## bare α-Al2O3 (0001) substrate, surface Al atom (bonded to 5 O; 1.5 Å below the adsorbate-free surface's top heavy atom) beside intact adsorbed dicobalt hexacarbonyl tert-butylacetylene, adsorption density 0.73 nm⁻²
r2SCAN+rVV10 results
remark: a bond of the surface opens
shortest bond length Al-O: 1.80 Å
longest bond length Al-O: 1.87 Å